Simulation summary

Compound  Space group  Theory  DOS within ~0.2 eV of EF [states/eV per atom]
ZrNbMnFe  F-43m, #216  PBEsol+SOC  0.525